PBE+D4 gives BiNaO₂ (space group C2/c, monoclinic) (uniaxially strained by +1.5% along [001]) a hole mass (harmonic mean over directions) of 0.443 m_e, an energy relative to the unstrained cell of 1.313 meV/atom and a uniaxial stress, positive in tension of 1.792 GPa.
r2SCAN meta-GGA predicts that a free-standing 2D crystal of MoSe₆Te₂W₃ (remark: doubtful) has an electron affinity of 3.4 eV.
GGA-PBEsol gives Al₃Ga₃InP₇ (space group Cm, monoclinic) a volume of 21 Å³/atom.
PET-OMat-S+D3(BJ) (machine-learned potential) predicts that F₆K₂MgMn (space group C2/m, monoclinic) has a lowest optical phonon at the zone centre (negative if imaginary) of 83.16 cm⁻¹.